compound & space group & system & method & remark & result \\
\hline
CGeSi$_{3}$ & R3m, rhombohedral & - & PET-OMat-S (machine-learned potential) & - & minimum optical phonon frequency ω$_{min}$ at the Γ point (imaginary modes negative) 65.32 cm⁻¹ \\
Al$_{2}$LaLuO$_{6}$ & P3m1, trigonal & - & r²SCAN+D3(BJ) & - & effective mass of electrons 0.40 m0 \\
Ti2Ru3Bi2 & R3m & - & hybrid DFT (HSE06) & - & calculated direct band gap 0.938 eV \\
In4PAs2Sb & P-4m2 & - & PET-OMAD-S (machine-learned potential) & - & G$_{Hill}$ 23.14 GPa; aggregate Young's modulus Y (VRH) 60.47 GPa; stiffness matrix element C11 87.30 GPa; stiffness matrix element C12 25.80 GPa; stiffness matrix element C13 42.97 GPa; stiffness matrix element C33 70.78 GPa \\
Cu3NCl2I & Pm & - & DFT (LDA) & - & total magnetic moment per atom 0.11 μB per atom \\
Mg3TaN3 & Cmcm & -1% biaxial strain in the (100) plane & MACE-MPA-0 (machine-learned potential) & - & minimum optical phonon frequency ω$_{min}$ at the Γ point (imaginary modes negative) 48.86 cm⁻¹ \\
LiSTl & P3m1, trigonal & - & AFQMC & - & E$_{coh}$ 3.180 eV per atom \\
ruthenium dioxide & P4$_{2}$/mnm, tetragonal & biaxial ε$_{∥}$ = -2.25%, (001) plane & HISS & - & density of states within about 0.2 eV of the Fermi energy 0.088 states/eV per atom; strain energy E$_{s}$ 17.23 meV atom⁻¹; ⟨σ$_{∥}$⟩ (tension positive) -12.49 GPa \\
NaRhSe$_{2}$ & R$\bar{3}$m, rhombohedral & - & DFT (PBEsol) & doubtful & ⟨ε$_{∞}$⟩ 14.98; orientationally averaged refractive index in the long-wavelength limit 3.870 \\
RuTiAl & I4mm & +2.25% shear strain between [110] and [001] & TM & - & density of states within about 0.2 eV of the Fermi energy 0.802 states/eV per atom; mean carrier speed at the Fermi energy 2.065 10⁵ m/s; degree of spin polarisation around E$_{F}$ -2.48 %; largest local magnetic moment (spin contribution) 0.462 μB; strain energy E$_{s}$ 2.487 meV atom⁻¹; shear stress τ 2.422 GPa \\
GaSiSr & P$\bar{6}$m2, hexagonal & - & DFT (PBEsol) & - & cell volume per atom 23.2 Å³/atom \\
Cd$_{2}$SSe$_{2}$Sn$_{2}$Te & Pmm2, orthorhombic & lattice parameters set to Sn$_{2}$Pb$_{2}$SSe$_{2}$Te values & DFT (PBEsol) & - & density of states within about 0.2 eV of the Fermi energy 0.208 states/eV per atom \\